Simulation summary

- clean Ru(0001) surface, reaction Ru(tmm)(CO)3 → Ru(tmm)(CO)2* + CO* (Ru(tmm)(CO)3 = tricarbonyl(trimethylenemethane)ruthenium) at a full inhibitor layer of trimethoxy(propyl)silane (bound by Si(nPr)(OMe)3 → SiC6H15O3* + ½ H2; 1.9 per nm²), lateral cell area: 1.57 nm²: rev-vdW-DF2//r2SCAN+rVV10 (remark: not checked against measurements; the inhibitors move aside, over an unknown barrier) reaction energy from the separated reactants to the adsorbed products -1.51 eV